dehydrated a-SiO<sub>2</sub> (1.4 free OH nm⁻², strained and exposed Si), reaction [C6H5N]H* + MoO2Cl2 → [C6H5N]MoO2Cl* + HCl at a full inhibitor layer of aniline (bound by aniline → C6H6N* + H*; 1.4 per nm²), 1.45 nm² supercell, gas pressure 10 Pa by transition-state theory on rev-vdW-DF2//r²SCAN+rVV10 (remark: not checked against measurements; one patch of a glass that a learned potential made; the slab has a lower form; with estimated vibrations) → log10 of the net rate per site in s⁻¹, ignoring competing reactions (250 °C) -7.0, log10 of the net rate per site in s⁻¹, ignoring competing reactions (400 °C) -5.7, log10 of the net rate per site in s⁻¹, ignoring competing reactions (550 °C) -4.9
β-Si<sub>3</sub>N<sub>4</sub>(0001) surface with OH and NH densities of 6.0 and 6.0 nm⁻², respectively, reaction O-H* + HfI4 → O-HfI3* + HI, 1.50 nm² supercell, gas pressure 10 Pa by transition-state theory on optB88-vdW//r²SCAN+rVV10 (remark: r2SCAN+rVV10 missed its lab check on sticking probabilities; a lower path may exist; includes a surface proton's move; the slab has a lower form) → log10 of the net rate per site in s⁻¹, ignoring competing reactions (150 °C) -3.3, log10 of the net rate per site in s⁻¹, ignoring competing reactions (250 °C) -0.6, log10 of the net rate per site in s⁻¹, ignoring competing reactions (350 °C) -0.6, log10 of the net rate per site in s⁻¹, ignoring competing reactions (450 °C) -0.6
non-crystalline Al<sub>2</sub>O<sub>3</sub> with 7.2 surface OH groups per square nanometer, reaction [C6H5N]H* + MoO2Cl2 → [C6H5N]MoO2Cl* + HCl at a full inhibitor layer of aniline (bound by aniline + OH* → C6H6N* + H2O; 4.5 per nm²), less one molecule per cell,, 1.11 nm² supercell, gas pressure 10 Pa by transition-state theory on optB88-vdW//r²SCAN+rVV10 (remark: not checked against measurements; one patch of a glass that a learned potential made; the slab has a lower form; with estimated vibrations) → log10 of the net rate per site in s⁻¹, ignoring competing reactions (250 °C) -1.4, log10 of the net rate per site in s⁻¹, ignoring competing reactions (400 °C) -1.4, log10 of the net rate per site in s⁻¹, ignoring competing reactions (550 °C) -1.3
Mo(110)-(2×1)-O (0.5 ML, threefold hollow sites), reaction Mo(CO)6 → Mo(CO)5* + CO*, 1.12 nm² supercell, gas pressure 10 Pa by transition-state theory on rev-vdW-DF2//r²SCAN+rVV10 (remark: this method missed its lab check on sticking probabilities; no saddle was found; the product can fall back, so it assumes a further step that takes 1 s) → log10 of the net rate per site in s⁻¹, ignoring competing reactions (150 °C) -5.9, log10 of the net rate per site in s⁻¹, ignoring competing reactions (250 °C) -7.8, log10 of the net rate per site in s⁻¹, ignoring competing reactions (350 °C) -9.0, log10 of the net rate per site in s⁻¹, ignoring competing reactions (450 °C) -9.8
W (110), bare, reaction Hf(OiPr)4 → Hf(OiPr)3* + OiPr* (Hf(OiPr)4 = tetraisopropoxohafnium) at a full inhibitor layer of acetic acid (bound by AcOH → C2H3O2* + ½ H2; 7.4 per nm²), less one molecule per cell,, 1.48 nm² supercell, gas pressure 10 Pa by transition-state theory on optB88-vdW//r²SCAN+rVV10 (remark: not checked against measurements; a higher saddle may lie on the way; the inhibitors move aside, over an unknown barrier; the product can fall back, so it assumes a further step that takes 1 s; with estimated vibrations) → log10 of the net rate per site in s⁻¹, ignoring competing reactions (150 °C) -39.3, log10 of the net rate per site in s⁻¹, ignoring competing reactions (250 °C) -32.9, log10 of the net rate per site in s⁻¹, ignoring competing reactions (350 °C) -29.4
clean TiN(100), reaction Ru(chd)(CO)3 → Ru(chd)(CO)2* + CO* (Ru(chd)(CO)3 = tricarbonyl(1,3-cyclohexadiene)ruthenium) at a full inhibitor layer of pyridine (bound by pyridine → C5H4N* + ½ H2; 4.5 per nm²), less one molecule per cell,, 1.78 nm² supercell, gas pressure 10 Pa by transition-state theory on optB88-vdW//r²SCAN+rVV10 (remark: not checked against measurements; the product can fall back, so it assumes a further step that takes 1 s; with estimated vibrations) → log10 of the net rate per site in s⁻¹, ignoring competing reactions (150 °C) -15.5, log10 of the net rate per site in s⁻¹, ignoring competing reactions (250 °C) -15.5, log10 of the net rate per site in s⁻¹, ignoring competing reactions (350 °C) -15.4
a-WO<sub>3</sub> with 4.1 OH/nm² (W native oxide model), reaction C2H5O* → C2H4 + O* + H* at a full inhibitor layer of ethanol (bound by EtOH + OH* → C2H5O* + H2O; 3.4 per nm²), 1.46 nm² surface unit cell by transition-state theory on HSE06-D3(BJ)//r²SCAN+rVV10 (remark: r2SCAN+rVV10 missed its lab check on layers' densities and losses; a lower path may exist; may be too low, as electrons probably enter the slab's coarsely sampled conduction band; one patch of a glass that a learned potential made; the loss may only thin the layer; with estimated vibrations) → log10 of the net rate per site in s⁻¹, ignoring competing reactions (150 °C) -7.7, log10 of the net rate per site in s⁻¹, ignoring competing reactions (250 °C) -3.7, log10 of the net rate per site in s⁻¹, ignoring competing reactions (350 °C) -1.0, log10 of the net rate per site in s⁻¹, ignoring competing reactions (450 °C) 1.0
Ru (0001), bare, reaction Ta(NtBu)(NMe2)3 → Ta(NtBu)(NMe2)2* + NMe2* (Ta(NtBu)(NMe2)3 = (tert-butylimido)tris(dimethylamido)tantalum) at a full inhibitor layer of (dimethylamino)trimethylsilane (bound by SiMe3(NMe2) → SiC5H14N* + ½ H2; 1.9 per nm²), less one molecule per cell,, 1.57 nm² supercell, gas pressure 10 Pa by transition-state theory on optB88-vdW//r²SCAN+rVV10 (remark: not checked against measurements; an unconfirmed saddle; the product can fall back, so it assumes a further step that takes 1 s; with estimated vibrations) → log10 of the net rate per site in s⁻¹, ignoring competing reactions (150 °C) -1.4, log10 of the net rate per site in s⁻¹, ignoring competing reactions (250 °C) -1.3, log10 of the net rate per site in s⁻¹, ignoring competing reactions (350 °C) -3.9
Cu (111), bare, reaction [C4H10N]* + Hf(NMe2)4 → NMe2* + [C4H10N]Hf(NMe2)3 (Hf(NMe2)4 = tetrakis(dimethylamido)hafnium) at a full inhibitor layer of butylamine (bound by BuNH2 → C4H10N* + ½ H2; 6.1 per nm²), 1.48 nm² supercell, gas pressure 10 Pa by transition-state theory on r²SCAN+rVV10 (remark: not checked against measurements; a surface atom is drawn up, over an unknown barrier; an inhibitor lifts off the surface, over an unknown barrier; from a constrained structure, not a true saddle; includes a rearrangement of the surface; the final products' energy is unknown; the top may be a constrained point on the way into the layer; with estimated vibrations) → log10 of the net rate per site in s⁻¹, ignoring competing reactions (150 °C) -41.3, log10 of the net rate per site in s⁻¹, ignoring competing reactions (250 °C) -34.4, log10 of the net rate per site in s⁻¹, ignoring competing reactions (350 °C) -29.7
clean C54-TiSi<sub>2</sub>(001), reaction HfCl4 → HfCl3* + Cl* at a full inhibitor layer of aniline (bound by aniline → C6H6N* + H*; 4.5 per nm²), 1.57 nm² supercell, gas pressure 10 Pa by transition-state theory on r²SCAN+rVV10 (remark: not checked against measurements; from a constrained structure, not a true saddle; the inhibitors move aside, over an unknown barrier; the product can fall back, so it assumes a further step that takes 1 s; the slab has a lower form; the top may be a constrained point on the way into the layer; with estimated vibrations) → log10 of the net rate per site in s⁻¹, ignoring competing reactions (150 °C) -30.1, log10 of the net rate per site in s⁻¹, ignoring competing reactions (250 °C) -27.0, log10 of the net rate per site in s⁻¹, ignoring competing reactions (350 °C) -24.8
amorphous HfO2 with 6.7 OH per nm², reaction [C4H9S]* + Hf(MeCp)2Me2 → Me* + [C4H9S]Hf(MeCp)2Me (Hf(MeCp)2Me2 = dimethylbis(methylcyclopentadienyl)hafnium) at a full inhibitor layer of butanethiol (bound by BuSH + OH* → C4H9S* + H2O; 3.3 per nm²), 1.19 nm² cell, gas at 10 Pa by transition-state theory on optB88-vdW//r²SCAN+rVV10 (remark: not checked against measurements; an unconfirmed saddle; in the adsorbed product the ligand only bridges to the surface; one patch of a glass that a learned potential made; the separated products may be too high; with estimated vibrations) → log10 of the net rate per site in s⁻¹, ignoring competing reactions (150 °C) -9.2, log10 of the net rate per site in s⁻¹, ignoring competing reactions (250 °C) -8.1, log10 of the net rate per site in s⁻¹, ignoring competing reactions (350 °C) -7.4
non-crystalline Ta<sub>2</sub>O<sub>5</sub> with 4.7 surface OH groups per square nanometer, reaction O-H* + MoO2Cl2 → O-MoOCl2(OH)* at a full inhibitor layer of acetic acid (bound by AcOH + OH* → C2H3O2* + H2O; 3.9 per nm²), less one molecule per cell,, 1.27 nm² supercell, gas pressure 10 Pa by transition-state theory on optB88-vdW//r²SCAN+rVV10 (remark: not checked against measurements; from a constrained structure, not a true saddle; one patch of a glass that a learned potential made; other bonds change too; the product can fall back, so it assumes a further step that takes 1 s; the slab has a lower form; with estimated vibrations) → log10 of the net rate per site in s⁻¹, ignoring competing reactions (250 °C) -5.5, log10 of the net rate per site in s⁻¹, ignoring competing reactions (400 °C) -5.8, log10 of the net rate per site in s⁻¹, ignoring competing reactions (550 °C) -7.2